When the rubidium mercury phosphide Rb₂HgP [R3̄m, rhombohedral] is calculated with r²SCAN, the formation energy is -0.40 eV per atom.
We ran r2SCAN+rVV10 on MgV2Se4 [C2/m] and found that its volume is 20.3 Å³ per atom.
When the thallium nickel telluride TlNi₂Te₃ [P3̄m1, trigonal] is calculated with PBEsol+DMFT at 600 K with a fixed double counting, paramagnetic, the paramagnet's gap by DMFT is 0.0 eV, the mass enhancement by DMFT is 1.20, the electronic heat capacity coefficient γ by DMFT, per formula unit is 4.9 mJ/(mol K²), the largest instantaneous local moment along one axis by DMFT is 1.01 μB and the paramagnet's largest lasting local moment along one axis by DMFT is 0.00 μB.
When Ac₂NI₃ [C2/m, monoclinic] is calculated with vdW-DF-cx, the density is 6.66 g/cm³ and the energy above competing phases is 52 meV/atom.
We ran HSEsol on CaBe(CO₃)₂ [C2, monoclinic] and found that its calculated least direct gap is 7.38 eV, its density is 2.13 g/cm³ and its energy above competing phases is 21 meV/atom.
We ran r²SCAN on the (001) KLa₄AlTi₂O₁₂ surface [P4/mmm, tetragonal] and found that its surface energy is 0.29 J/m².
We ran r²SCAN on the iron iridium gallium germanide Fe₆Ir₂GaGe₃ [I4̄m2, tetragonal] and found that its largest atomic moment is 2.88 μB, its magnetisation is 0.00 T, its size of the spin polarisation at Fermi level is 0.00 % and its lead of parallel spins over the best other order is -9.3 meV per magnetic atom.
We ran r2SCAN+rVV10 on the gallium aluminum molybdenum telluride GaAl₂MoTe₆ [C2, monoclinic] and found that its calculated band gap is 0.58 eV.